r²SCAN predicts that RaTaF7 in P21/m has an effective mass of electrons at an angle of 6° to the crystallographic c axis of 10 mₑ and a m_e* along b of 17 mₑ.
r²SCAN predicts that monoclinic Bi3Li2KS6 in C2/m has a m_e* along b of 0.21 mₑ, an electron mass 24° off the [101] direction of 0.26 mₑ and an electron mass 15° off the [10−1] direction of 2.2 mₑ.
r²SCAN+U+rVV10 gives TlAgFeCl5 in C2/c an electron effective mass in a direction tilted 12 degrees from the perpendicular to the ab plane of 32 mₑ and a m_e* along b of 33 mₑ.
r²SCAN+rVV10 predicts that monoclinic AgLaSe2 in P21/c has an electron mass 11° off the [101] direction of 0.25 mₑ, a m_e* along b of 0.35 mₑ and an electron mass 14° off the [10−1] direction of 0.86 mₑ.
r²SCAN+rVV10 gives triclinic C26H22Br2N2O2 in P-1 a m_e* at 12° from a of 2.7 mₑ, an electron effective mass in a direction tilted 19 degrees from the perpendicular to the ab plane of 9.4 mₑ and an electron mass 16° off the [01−1] direction of 34 mₑ.
r²SCAN+rVV10 gives monoclinic C14H10Li2O6 in P21/c a m_e* along b of 1.1 mₑ, an effective mass of electrons at an angle of 3° to the crystallographic c axis of 9.5 mₑ and a m_n* at 3° to the bc-plane normal of 30 mₑ.
r²SCAN+rVV10 predicts that triclinic NH4Mg(HSO4)(SO4)·2H2O in P-1 has an electron mass 12° off the [101] direction of 0.51 mₑ, a conduction-band effective mass at 20° to the b direction of 0.54 mₑ and a m_n* at 22° to the bc-plane normal of 0.55 mₑ.
r²SCAN+rVV10 predicts that Mg2SBr2 in R-3m has an ab-plane effective electron mass of 0.37 mₑ and an effective mass of electrons along the crystallographic c axis of 5.4 mₑ.
r²SCAN+rVV10 gives K2TbScTe4 in P2/m a m_e* along b of 0.51 mₑ, a m_e* at 3° from a of 0.65 mₑ and an electron effective mass in a direction tilted 3 degrees from the perpendicular to the ab plane of 1.1 mₑ.
r²SCAN+rVV10 predicts that BaMgBiI in R-3m has an ab-plane effective electron mass of 0.28 mₑ and an effective mass of electrons along the crystallographic c axis of 1.5 mₑ.
r²SCAN+rVV10 gives tetragonal CsAtF in I4/mmm an ab-plane effective electron mass of 1.3 mₑ and an effective mass of electrons along the crystallographic c axis of 0.52 mₑ.
r²SCAN+rVV10 gives orthorhombic Bi2SnBa5 in Pnma a m_e* along b of 0.63 mₑ, an electron effective mass along a of 0.80 mₑ and an effective mass of electrons along the crystallographic c axis of 0.89 mₑ.